First-principles data

r2SCAN meta-GGA predicts that F on C's site at the Si core of the basal 90° Shockley partial in SiC (space group P63mc) (4H polytype, Burgers vector 1/3⟨1-100⟩, line along ⟨11-20⟩, glide plane (0001), core structure: glide set, with the single-period reconstruction, one defect per 12.3 Å of line) has a F nearest-neighbour distance at the dislocation core (q = +1) of 1.71 Å, a net atomic charge of F at the dislocation core from Löwdin population analysis, charge state +1 of -0.43 e, a core-centre distance of the minimum-energy site, charge +1 of 1.1 Å and an excess Voronoi volume, in the undecorated dislocation core, of the lowest-energy site for defect charge +1 of -0.3 %.

r2SCAN meta-GGA predicts that interstitial F at the Lomer edge dislocation in Ge (space group Fd-3m) (Burgers vector 1/2⟨110⟩, line along ⟨110⟩, glide plane (001), core structure: 5/7 ring, one defect per 16.1 Å of line) (remark: the crystal between the cell's cores is strongly sheared) has a F nearest-neighbour distance at the dislocation core (q = +1) of 1.97 Å, a net atomic charge of F at the dislocation core from Löwdin population analysis, charge state +1 of -0.45 e, a core-centre distance of the minimum-energy site, charge +1 of 2.2 Å and an excess Voronoi volume, in the undecorated dislocation core, of the lowest-energy site for defect charge +1 of 10.9 %.

r2SCAN meta-GGA predicts that interstitial F at the Ga core of the 30° Shockley partial in GaAs (space group F-43m) (Burgers vector 1/6⟨112⟩, line along ⟨110⟩, glide plane (111), core structure: glide set, with its core atoms paired along the line, one defect per 16.0 Å of line) has a F nearest-neighbour distance at the dislocation core (q = +1) of 1.92 Å, a net atomic charge of F at the dislocation core from Löwdin population analysis, charge state +1 of -0.47 e, a core-centre distance of the minimum-energy site, charge +1 of 0.7 Å and an excess Voronoi volume, in the undecorated dislocation core, of the lowest-energy site for defect charge +1 of -0.2 %.